First-principles data

| compound | case | method | remark | Ru 3d5/2 core-level binding energy relative to EF (calibrated against one experimental peak) [eV] | Ru 3d5/2 binding energy shift relative to the substrate peak [eV] |
|---|---|---|---|---|---|
| bare (0001)-oriented ruthenium surface | surface Ru atom (bonded to 9 Ru, and to Mo of the adsorbate; level with the adsorbate-free surface's top heavy atom) beside reacted MoOCl4 (split into ClMoO (on Ru) and 3 × Cl (on Ru)), coverage 0.99 per nm² | RPBE ΔSCF on r2SCAN+rVV10 geometries | its lab check passed, but had no case like this; other products may be lower | 279.89 | -0.10 |